With transition-state theory on r2SCAN+rVV10 (no better than guessing on published processes), we obtain for the initial uptake of bis(tert-butylimido)bis(dimethylamido)molybdenum with no inhibitor on disordered RuO2 layer on Ru(0001) with 3.8 OH per nm² (a model of ruthenium's native oxide) versus amorphous SiO2 with 4.1 OH per nm² (precursor at 10 Pa) (remark: this method missed its lab check on sticking probabilities; first steps on ideal surfaces, not a film's selectivity; one patch of a glass that a learned potential made; the slab has a lower form; this approach missed its lab check on selectivity; uptake on SiO2 may be too high; uptake on oxidised Ru may be too high) a log₁₀ of the uptake selectivity ratio, oxidized Ru over SiO2, at 150 °C of 0.0, a log₁₀ of the uptake selectivity ratio, oxidized Ru over SiO2, at 250 °C of 0.0 and a log₁₀ of the uptake selectivity ratio, oxidized Ru over SiO2, at 350 °C of 0.0.